## orthorhombic La₂TiO₅(001)/tetragonal Si₃Ge(112) [diamond structure (110)] interface
r²SCAN+rVV10 results
ideal work of separation: 1.82 J/m²
shortest film–substrate distance: 1.67 angstrom
potential step due to the interface dipole: -2.62 eV

## tetragonal TiGa₃(112)/tetragonal Hf₃Te₂(001) interface
r²SCAN+rVV10 results
ideal work of separation: 0.77 J/m²
shortest film–substrate distance: 2.90 angstrom
work function of TiGa₃ minus that of Hf₃Te₂: 0.00 eV

## cubic TiCoSb(110)/orthorhombic LaScO₃(001) interface
r²SCAN+rVV10 results
ideal work of separation: 2.32 J/m²
shortest film–substrate distance: 1.88 angstrom
potential step due to the interface dipole: 1.38 eV

## P6422 TaSi2(0001) on Fm-3m Li2Se(111)
r²SCAN+rVV10 results
remark: this method failed a lab check: work of separation
ideal work of separation: 0.72 J/m²

## D022 NbGa₃(001)/tetragonal Cu₂ZnGeS₄(001) interface
r²SCAN+rVV10 results
remark: this method failed a lab check: work of separation
ideal work of separation: 1.70 J/m²

## monoclinic TaSb₂(201̄)/orthorhombic Co₂Si(001) interface
r²SCAN+rVV10 results
ideal work of separation: 2.50 J/m²
shortest film–substrate distance: 2.42 angstrom
work function of TaSb₂ minus that of Co₂Si: 0.11 eV

## rhombohedral Ba₃W₂O₉(011̄2)/monoclinic Cu₂GeS₃(010) interface
r²SCAN+rVV10 results
ideal work of separation: 0.65 J/m²
shortest film–substrate distance: 1.83 angstrom
potential step due to the interface dipole: -1.74 eV

## tetragonal Sr₂Nb₅O₉(001)/tetragonal GeO₂(100) interface
r²SCAN+rVV10 results
remark: this method failed a lab check: work of separation
ideal work of separation: 1.55 J/m²

## rhombohedral Ba₃As₂O₈(0001)/trigonal Pd₃P₂S₈(0001) interface
r²SCAN+rVV10 results
ideal work of separation: 0.15 J/m²
shortest film–substrate distance: 2.88 angstrom
potential step due to the interface dipole: -0.45 eV

## NaTl-type LiGa(111)/hexagonal WS₂(0001) interface
r²SCAN+rVV10 results
remark: this method failed a lab check: work of separation
ideal work of separation: 0.52 J/m²

## R3m BaTiO3(11-20) on Pmc21 InGaN2(100) [wurtzite (11-20)]
r²SCAN+rVV10 results
ideal work of separation: 1.41 J/m²
shortest film–substrate distance: 1.89 angstrom

## orthorhombic YF₃(010)/orthorhombic Zn₂SnO₄(100) [spinel (110)] interface
r²SCAN+rVV10 results
ideal work of separation: 0.83 J/m²
shortest film–substrate distance: 1.97 angstrom
potential step due to the interface dipole: 0.28 eV